Simulation summary

DFT (PBEsol) predicts that BaNb2O6 (Pbam) has a bulk modulus of 126 GPa.
PBE0 predicts that CsTiTeSe (Cc) has a longitudinal speed of sound in a polycrystal of 2.142 km/s, a transverse speed of sound in a polycrystal of 1.125 km/s and an elastic Debye temperature of 109.4 K.
DFT (PBEsol) gives CsK3Sc4Te8 (Imm2) a formation energy of -1.24 eV per atom.
r²SCAN+D3(BJ)-ATM predicts that a (11-20)-oriented surface of InAl4AsSb4 (R3m) (film thickness 4.3 Å) has a calculated band gap of 1.77 eV.
DFT-LDA predicts that YAgSSe (R-3m) (remark: without LO-TO splitting) has a highest zone-center phonon frequency of 311 cm⁻¹.
DFT (PBEsol) gives I substituting for Te (ITe) in a sheet of Ga2S2Te (1 of 12 replaced) a work function of 5.38 eV.
DFT (r2SCAN) gives neutral Mg on the Cd site (MgCd) (site 5 of 6) in MgCd6Se6Te (R3m) (42-atom supercell) a mean outward shift of the defect site's first shell of neighbours of -0.067 Å and a largest shift of a host atom of 0.076 Å.
DFT (PBEsol) predicts that KAuBr3 (C2/m) has a volume of 31.3 Å³ per atom.
hybrid DFT (HSE06) gives a (110)-oriented surface of Au2Zn2Al (Cmc21) (film thickness 12.5 Å) (remark: doubtful: it includes the strain energy of another functional's geometry) a surface energy of 1.04 J/m².
DFT (r2SCAN) predicts that Fe substituting for Nb (FeNb) (12-fold site) in Nb3B2 (P4/mbm) (1 of 18 replaced) has a lattice constant a of 6.173 Å, a lattice constant c of 3.283 Å, a mean distance from the doped site to its 12 nearest neighbours of 2.691 Å and a change in volume per atom of -1.402 %.
DFT (r2SCAN) predicts that the neutral As vacancy (VAs) (site 1 of 2) in Ga5As4Sb (I-4m2) (30-atom supercell) has a mean outward shift of the defect site's first shell of neighbours of -0.169 Å and a largest shift of a host atom of 0.855 Å.
DFT (PBEsol) gives Ru2CoNi (R-3m) a bulk modulus of 279 GPa.
DFT (r2SCAN) gives Ga substituting for Al (GaAl) in ZrRhAl2 (P4/mmm) (1 of 16 replaced) a substitution energy of 0.34 eV.
r²SCAN+rVV10 predicts that a neutral Se self-interstitial (Se_i) in RbAg3Se2 (P-3m1) (36-atom supercell, elemental reference states) (remark: doubtful: it includes the strain energy of another functional's geometry) has a formation energy of 0.72 eV.
DFT (PBEsol) predicts that RbTeS2 (P1) has a mean electron effective mass of 0.79 electron masses.
hybrid DFT (HSE06) predicts that La2PdNi3Ga4 (P-4m2) has a density of states within about 0.4 eV of the Fermi level of 0.589 states/eV per atom.